According to r2SCAN+rVV10, MoCl5 adsorbed on a full inhibitor layer of butanethiol (bound by BuSH + F* → C4H9S* + HF; 4.2 per nm²) on a-HfO$_2$ with 6.7 F/nm² (cell footprint 1.19 nm²) (remark: not checked against measurements; one patch of a glass that a learned potential made; the slab has a lower form) has a molecular adsorption energy (negative if bound) of -0.77 eV.